DFT results

Task: estimate the LDA on r2SCAN+rVV10 geometries result for the 180° domain wall on (10-10) in wurtzite Al0.926Zn0.037Ti0.037N (the zigzag inversion boundary IDB*, one random arrangement of 216 sites) (remark: not checked against measurements).
Answer: wall energy 243 mJ/m² and mean barrier for the wall to move one step, held flat 473 mJ/m²

Task: estimate the PBE0-D3(BJ) result for the gas-phase reaction W(OiPr)6 → WH(OiPr)5 + Me2CO (remark: not checked against measurements).
Answer: activation enthalpy at 298 K (one step) 213.2 kJ/mol and activation entropy at 298 K and 1 bar (one step) 7 J/(mol K)

Task: estimate the HSE06 + transition-state theory with r2SCAN prefactors result for V_O + 2H defect complex in low-density amorphous InGaZnO$_{4}$ (4.75 g cm⁻³) (mean over sites) (remark: a learned potential made the glass; not checked against measurements; a larger cell would probably lower r2SCAN's barrier at some sites).
Answer: log10 of the lowest-barrier hop's rate per second (charge 0, from two H on metals to H2, at 100 °C) -3.5, log10 of the lowest-barrier hop's rate per second (charge 0, from two H on metals to H2, at 250 °C) 1.3 and log10 of the lowest-barrier hop's rate per second (charge 0, from two H on metals to H2, at 400 °C) 4.1

Q: What does r2SCAN+rVV10 give for HfO$_{2}$ (polar orthorhombic, No. 29) doped with Sc and Nb on 6.25% and 6.25% of the cation sites respectively (stress-free, one quasi-random Hf28Sc2Nb2O64 cell) (remark: not checked against measurements)?
A: The Hill bulk modulus is 222 GPa and the Hill shear modulus is 118 GPa.